First-principles data

At the HSE06 level, the C–Mg complex (C_B–Mg_B) in h-BN (at the measured lattice, charge -1, spin 1/2, about C1 symmetry, nucleus: N with 1 C at 1.41 Å and 2 B at 1.43 to 1.46 Å, 1.41 Å from the atom with the most spin) (remark: this charge is never the stable one) shows a ¹⁴N Fermi contact hyperfine constant of -3.96 MHz, a ¹⁴N anisotropic hyperfine constant b (A∥ = a + 2b) of 0.65 MHz, a ¹⁴N NQCC of 1.85 MHz, an asymmetry of the EFG tensor of 0.22, a spin density integrated over the atom's Voronoi cell of 0.017 electrons and an integrated s spin density inside the atomic PAW sphere of -0.002 electrons.